## C-type Y2O3, O_i, charge -1, spin 1/2, about C1 symmetry, nucleus: Y with 6 O at 2.24 to 2.32 Å, 3.96 Å from the atom with the most spin
hybrid DFT (HSE06) results
remark: this charge is never the stable one; the isotropic part lacks core polarization
isotropic hyperfine constant a of yttrium-89: -0.88 MHz
anisotropic ⁸⁹Y hyperfine parameter b (A∥ = a + 2b): -0.70 MHz